Simulation summary

The point defect Hf_W in tungsten disilicide (WSi2) (space group I4/mmm) was studied in PBEsol on r2SCAN geometries (remark: not checked against measurements; may not be converged with the cell's size), where its solution energy of Hf relative to bulk Hf and bulk W equals 0.34 eV.
Br bound to the Si vacancy in iridium monosilicide (IrSi) (space group Pnma) (6 Ir and 4 Si around Br, counting Si vacancy formation relative to pure Si, Br supplied by HBr with loss of H2) was studied in r2SCAN+rVV10 on rescaled r2SCAN geometries (remark: not checked against measurements), where its heat of solution without zero-point correction equals 4.46 eV and its solution energy including r2SCAN zero-point energy equals 4.46 eV.